First-principles data

Calculations on Mn on Si's site in 3C-SiC (space group F-43m) (3C polytype, charge +1, spin 1, about Td symmetry, nucleus: Si with 4 C at 1.88 to 1.89 Å, 5.35 Å from the atom with the most spin, mean of 12 alike) with PBEsol on HSE06 geometries (remark: may be spin-contaminated; the isotropic part lacks core polarization) yield a Si-29 contact hyperfine constant of -0.35 MHz and a ²⁹Si anisotropic hyperfine parameter b (with A∥ = a + 2b) of -0.13 MHz.